DFT-HSE06 run on cubic Y2O3 in Ia-3, Al on Y's site next to Ge on Y's site (remark: the host may rearrange around Al_Y–Ge_Y(+3)) finished: net magnetic moment of the defect with charge +3 = 2 μ_B
DFT-HSE06 run on diamond cubic elemental silicon, S–Zn complex (S_Si–Zn_Si) finished: net magnetic moment of the defect with charge +1 = 1 μ_B, net magnetic moment of the defect with charge 0 = 0 μ_B
DFT-HSE06 run on α-beryllia, H interstitial defect finished: net magnetic moment of the defect with charge +1 = 0 μ_B, net magnetic moment of the defect with charge -1 = 0 μ_B
DFT-HSE06 run on baddeleyite-type hafnium dioxide, Ba–Mg complex (Ba_Hf–Mg_Hf) (remark: the host may rearrange around Ba_Hf–Mg_Hf(0)) finished: net magnetic moment of the defect with charge 0 = 0 μ_B